Computed values

r²SCAN ΔSCF on r²SCAN+rVV10 geometries gives a Xe atom (no bond to the surface) of reacted XeF2 (split into Xe (with no bond to the surface), F (on Ge) and F (on Si)) on Si0.5Ge0.5(100) with all dimers as OH–Si–Ge–H, alternating in orientation along the row (surface coverage 0.82 nm⁻²) (remark: not checked against measurements; one random arrangement of the alloy; other products may be lower) a Xe 3d5/2 binding energy shift relative to Xe bonded to 2 F in gas-phase XeF2 of -4.27 eV, an initial-state component of the Xe 3d5/2 binding energy shift with respect to Xe coordinated by 2 F atoms in gaseous XeF2 of -3.19 eV and a Xe 3d5/2 core-level shift minus its initial-state part, relative to Xe bonded to 2 F in gas-phase XeF2 of -1.08 eV.